tetragonal C10H6Cl6N2Zn in P-4b2 was studied in r2SCAN+rVV10, where its gap slope with pressure equals -21.7 meV/GPa, its calculated gap slope with log volume equals 0.38 eV, its calculated least direct gap slope with log volume equals 0.08 eV and its hydrostatic bulk modulus equals 17.3 GPa.
Within r2SCAN+rVV10, monoclinic C3H5ClN2O in P2_1/c is found to have a gap slope with pressure of -16.6 meV/GPa, a calculated gap slope with log volume of 0.28 eV, a calculated least direct gap slope with log volume of 0.26 eV and a hydrostatic bulk modulus of 17.0 GPa.
Within r2SCAN+rVV10, triclinic C10H14ClMnN5O5 in P-1 is found to have a gap slope with pressure of -51.6 meV/GPa, a calculated gap slope with log volume of 1.07 eV, a calculated least direct gap slope with log volume of 0.92 eV, a log moment slope with log volume of -0.03 and a hydrostatic bulk modulus of 20.6 GPa.
orthorhombic SrCd2Br6·8H2O in P2_12_12 was studied in r2SCAN+rVV10, where its gap slope with pressure equals 67.7 meV/GPa, its calculated gap slope with log volume equals -1.83 eV, its calculated least direct gap slope with log volume equals -2.92 eV and its hydrostatic bulk modulus equals 27.1 GPa.
monoclinic C4H16In2N2S7Sb2 in C2/c was studied in r2SCAN+rVV10, where its gap slope with pressure equals -77.0 meV/GPa, its calculated gap slope with log volume equals 1.21 eV, its calculated least direct gap slope with log volume equals 1.13 eV and its hydrostatic bulk modulus equals 15.7 GPa.
Ba3H2As4O14 in C2/c was studied in DFT-r2SCAN, where its gap slope with pressure equals 56.9 meV/GPa, its calculated gap slope with log volume equals -2.42 eV, its calculated least direct gap slope with log volume equals -2.33 eV and its hydrostatic bulk modulus equals 42.5 GPa.
triclinic NaTm(SeO4)2 in P-1 was studied in DFT-r2SCAN (remark: 4f levels left out), where its gap slope with pressure equals 53.5 meV/GPa, its calculated gap slope with log volume equals -3.67 eV, its calculated least direct gap slope with log volume equals -3.67 eV and its hydrostatic bulk modulus equals 68.7 GPa.
Within r2SCAN+U+rVV10, triclinic BiFe2Si2O9 in P1 is found to have a gap slope with pressure of -2.3 meV/GPa, a calculated gap slope with log volume of 0.13 eV, a calculated least direct gap slope with log volume of 0.09 eV, a log moment slope with log volume of 0.08 and a hydrostatic bulk modulus of 55.8 GPa.